DFT results

HSE06 gives a single O vacancy near where Al2O3 meets the In-terminated (001) face of InP (3.5 Å into the amorphous Al2O3 from interface 1, the upper cation-terminated (001) face of InP against Al2O3, at a site bonded to 3 Al) (remark: one site in one model; a metastable level; this method missed its lab check) a +1/0 CTL relative to the InP VBM of 0.78 eV, an energy from the +1/0 defect transition level up to the InP CBM of 0.54 eV, a +1/0 CTL referenced to the VBM of amorphous Al2O3 of 2.34 eV and an E_c − E(+1/0), amorphous Al2O3 of 3.10 eV.